{"formula": "pristine Rh(111)", "case": "surface Rh atom (bonded to 9 Rh, and to Cl of the adsorbate; 0.1 Å above the adsorbate-free surface's top heavy atom; one of 2 alike) beside intact adsorbed SiMe2Cl2, areal coverage of 1.01 per square nanometer", "xc": "r2SCAN ΔSCF on r2SCAN+rVV10 geometries", "remark": "its lab check passed, but had no case like this; at best metastable, as a reacted form is lower", "EB(Rh 3d5/2) (EF = 0, calibrated to one experimental line) [eV]": 306.84, "EB(Rh 3d5/2) − EB(substrate Rh 3d5/2) [eV]": -0.38, "initial-state term of ΔEB(Rh 3d5/2) relative to the substrate line [eV]": -0.43, "final-state relaxation term in BE(Rh 3d5/2) − BE(substrate Rh 3d5/2) [eV]": 0.05}